Simulation summary

Formula, Space group, Theory, Result
Al4CdBaO8, "Imm2, #44", "the study of doping limits (r2SCAN, against HSE06's band edges)", n-type doping limit (E_CBM − EF) 0.50 eV
Cd4Te2SeS, "I-42m, #121", "the study of doping limits (r2SCAN+rVV10, against HSE06's band edges)", n-type doping limit (E_CBM − EF) -0.67 eV; p-type pinning level E_pin − E_VBM -0.19 eV
CaGe4O9, "C2, #5", "the study of doping limits (r2SCAN, against HSE06's band edges)", n-type doping limit (E_CBM − EF) 0.66 eV; p-type pinning level E_pin − E_VBM 2.41 eV
stannite CdCu2SiTe4, "I-42m, #121", "the study of doping limits (r2SCAN, against HSE06's band edges)", n-type doping limit (E_CBM − EF) 0.703 eV; p-type pinning level E_pin − E_VBM -0.05 eV
β-Zn2P2O7, C2/m, "the study of doping limits (r2SCAN, against HSE06's band edges)", n-type doping limit (E_CBM − EF) 1.62 eV; p-type pinning level E_pin − E_VBM 1.16 eV
cadmium indium selenide (CdIn2Se4), "P-42m, #111", "the study of doping limits (r2SCAN+rVV10, against HSE06's band edges)", n-type doping limit (E_CBM − EF) -0.35 eV; p-type pinning level E_pin − E_VBM 0.95 eV; minimum of the electron and hole doping limits -0.35 eV
GeMo2O8, "P2/c, #13", "the study of doping limits (r2SCAN, against HSE06's band edges)", n-type doping limit (E_CBM − EF) 0.32 eV; p-type pinning level E_pin − E_VBM 2.11 eV
MgK2Te2, "Ibam, #72", "the study of doping limits (r2SCAN+rVV10, against HSE06's band edges)", n-type doping limit (E_CBM − EF) 0.29 eV; p-type pinning level E_pin − E_VBM 0.17 eV; minimum of the electron and hole doping limits 0.17 eV
CdAg2GeS4, "Pna2_1, #33", "the study of doping limits (r2SCAN+rVV10, against HSE06's band edges)", n-type doping limit (E_CBM − EF) 0.48 eV; p-type pinning level E_pin − E_VBM 0.47 eV
Cs3OBr, "P6_3/mmc, #194", "the study of doping limits (r2SCAN+rVV10, against HSE06's band edges)", n-type doping limit (E_CBM − EF) -0.51 eV; p-type pinning level E_pin − E_VBM 0.48 eV
PdNd4O7, "P-1, #2", "the study of doping limits (r2SCAN, against HSE06's band edges)", n-type doping limit (E_CBM − EF) 0.50 eV; p-type pinning level E_pin − E_VBM 0.79 eV
Cu2HgSnTe2S2, C2, "the study of doping limits (r2SCAN+rVV10, against HSE06's band edges)", n-type doping limit (E_CBM − EF) 0.21 eV; p-type pinning level E_pin − E_VBM -0.02 eV
ZnMg2S3, "Cc, #9", "the study of doping limits (r2SCAN, against HSE06's band edges)", "n-type doping limit (E_CBM − EF) 0.11 eV; p-type pinning level E_pin − E_VBM 0.29 eV; max(n-type doping limit below CBM, p-type doping limit above VBM) 0.29 eV"
Zn3LaAs3, "Pnma, #62", "the study of doping limits (r2SCAN, against HSE06's band edges)", n-type doping limit (E_CBM − EF) -0.29 eV; p-type pinning level E_pin − E_VBM -0.60 eV; minimum of the electron and hole doping limits -0.60 eV
TiO2-II, Pbcn, "the study of doping limits (r2SCAN, against HSE06's band edges)", n-type doping limit (E_CBM − EF) -0.19 eV; p-type pinning level E_pin − E_VBM 1.58 eV; minimum of the electron and hole doping limits -0.19 eV
Zn2CdTe3, "Cc, #9", "the study of doping limits (r2SCAN+rVV10, against HSE06's band edges)", n-type doping limit (E_CBM − EF) 0.24 eV; p-type pinning level E_pin − E_VBM -0.49 eV; minimum of the electron and hole doping limits -0.49 eV